Calculated properties

DFT (r2SCAN) run on CoAl (Pm-3m), in tension along [110], other stresses relaxed (remark: run without spin, though a magnetic state lies lower at the highest stress; past the first instability in r2SCAN) finished: Co-Al bond length (most elongated bond of this type) under a tensile strain of 27.5% = 2.884 Å, Co-Al bond length (most elongated bond of this type) under a tensile strain of 30% = 2.927 Å